According to DFT-r2SCAN, hexagonal MnBaCO3F2 (No. 176) (FM) has an energy of formation of -2.67 eV/atom.
According to N12, orthorhombic PbW2Ta (No. 40) has an energy of formation of 0.54 eV/atom.
According to DFT-PBEsol, tetragonal Pd15CoMn4 (No. 123) has an energy of formation of -0.15 eV/atom.
According to MACE-MPA-0 (machine-learned potential), tetragonal Pd4La2P3 (No. 119) has an energy of formation of -1.09 eV/atom.
At the DFT (LDA) level, cubic BiSnAg4 (No. 216) shows an energy of formation of 0.08 eV/atom.
According to DFT (LDA), trigonal Al2Ag6Ni3Ir (No. 156) (remark: doubtful: it includes the strain energy of another functional's geometry) has an energy of formation of 0.11 eV/atom.
According to DFT-r2SCAN, monoclinic Au2CO3 (No. 11) has an energy of formation of -0.55 eV/atom.
At the DFT-r2SCAN level, Ir3AgCu2Al2 (Pmmm) shows an energy of formation of -0.33 eV/atom.